First-principles data

Task: estimate the revTPSS result for a neutral V_Ga center (site 2 of 2) in GaAl₂Sb₃ (space group P3m1, no. 156) (36-atom simulation cell).
Answer: calculated electronic gap between occupied and empty levels 0.000 eV

Task: estimate the PBE+D3 result for a neutral Teᵢ center in trigonal Te (27-atom simulation cell).
Answer: calculated electronic gap between occupied and empty levels 0.000 eV

Q: What does HSE give for a neutral V_Tl center in TlAlPAs (space group P3m1, no. 156) (36-atom simulation cell) (remark: doubtful: the step to a band edge, which was taken from another method's bands, may not hold here)?
A: The calculated electronic gap between occupied and empty levels is 0.000 eV.

Q: What does HSE give for a neutral H vacancy (site 1 of 2) in α-LiH2N (space group I-4) (32-atom cell)?
A: The calculated electronic gap between occupied and empty levels is 2.757 eV, the total spin magnetic moment of the cell is 1 μB and the maximum local spin moment is 0.589 μB.

Q: What does GGA-PBE give for InGa₂AlAs₄ (space group R3m, no. 160)?
A: The calculated electronic gap between occupied and empty levels is 0.051 eV.

Q: What does AM05 give for Sn2GeSi9 (space group P31m)?
A: The calculated electronic gap between occupied and empty levels is 0.157 eV.

Q: What does PBE+D3(BJ) give for a neutral V_Mo center (site 2 of 4) in Mo₄Se₇Te (space group Pm, no. 6) (24-atom simulation cell)?
A: The calculated electronic gap between occupied and empty levels is 0.000 eV.

Task: estimate the GGA-PBEsol result for In substituting for Li (next to 4 Bi and 4 Li) in cubic Li3Bi (space group Fm-3m) (8.33% In).
Answer: calculated electronic gap between occupied and empty levels 0.000 eV

Task: estimate the HSE result for an In_W center (next to 6 S) in W₂S₃Te (space group P3̄m1, no. 164) (25% In-doped).
Answer: calculated electronic gap between occupied and empty levels 0.000 eV

Q: What does PBE0 give for Se substituting for Cl in Li2ZnCl4 (space group I41/amd) (1 in 16)?
A: The calculated electronic gap between occupied and empty levels is 0.000 eV.

Q: What does HSE give for Ba₂H₆CoO₆ (space group P2₁/c, no. 14)?
A: The calculated electronic gap between occupied and empty levels is 4.635 eV and the maximum local spin moment is 2.590 μB.

Q: What does GGA-PBEsol give for a Ga_Si center (next to 1 Ge and 3 Si) in Si₃Ge₂Sn (space group P3m1, no. 156) (1 of 12 replaced)?
A: The calculated electronic gap between occupied and empty levels is 0.000 eV.

Q: What does GGA-PBEsol give for a neutral Hg_Te center in Hg₂SeTe (space group P3m1, no. 156) (36-atom simulation cell)?
A: The calculated electronic gap between occupied and empty levels is 0.000 eV.

Task: estimate the GGA-PBE result for MgAgAs-type LuNiSb.
Answer: calculated electronic gap between occupied and empty levels 0.184 eV and calculated widest DOS gap near the Fermi level EF 0.208 eV

Q: What does PBEsol0 give for a Mn_Si center (next to 4 Ge) in Ge₂Si (space group C2/m, no. 12) (12.5% Mn-doped)?
A: The calculated electronic gap between occupied and empty levels is 0.000 eV, the total spin magnetic moment of the cell is 3 μB and the maximum local spin moment is 3.899 μB.

Task: estimate the HSE03 result for a neutral V_Si center (site 2 of 8) in GeSi₂ (space group Cm, no. 8) (36-atom simulation cell) (remark: doubtful: the moment doesn't fit the electron count, so bands are partly filled on this k-mesh).
Answer: calculated electronic gap between occupied and empty levels 0.000 eV, total spin magnetic moment of the cell 0.504 μB and maximum local spin moment 0.152 μB

Q: What does AM05 give for Sn₂SiGe₃ (space group P3m1, no. 156)?
A: The calculated electronic gap between occupied and empty levels is 0.000 eV.

Task: estimate the rev-vdW-DF2 result for a neutral V_Mo center (next to 6 S) in WMo₂S₄Se₂ (space group P3m1, no. 156) (36-atom simulation cell) (remark: doubtful: the moment doesn't fit the electron count, so bands are partly filled on this k-mesh).
Answer: calculated electronic gap between occupied and empty levels 0.000 eV

Q: What does GGA-PBEsol give for InGaPAs (space group R3m, no. 160)?
A: The calculated electronic gap between occupied and empty levels is 0.058 eV.

Q: What does optB88-vdW give for a neutral V_Ge center (site 6 of 9) in Ge₉Si (space group Cm, no. 8) (30-atom simulation cell)?
A: The calculated electronic gap between occupied and empty levels is 0.000 eV.

Q: What does HSE give for Cu substituting for Mg in MgF2 (space group Pa-3) (25% Cu)?
A: The calculated electronic gap between occupied and empty levels is 4.809 eV, the total spin magnetic moment of the cell is 1 μB and the maximum local spin moment is 0.844 μB.

Task: estimate the LDA result for Ca₃Ag₃P₂As (space group P3, no. 143).
Answer: calculated electronic gap between occupied and empty levels 0.000 eV

Q: What does PBE+D3(BJ) give for zinc-blende GaSb (space group F4̄3m, no. 216)?
A: The calculated electronic gap between occupied and empty levels is 0.000 eV.

Q: What does PBE+D3(BJ) give for a Ge_P center in wurtzite InP (25% Ge-doped)?
A: The calculated electronic gap between occupied and empty levels is 0.000 eV.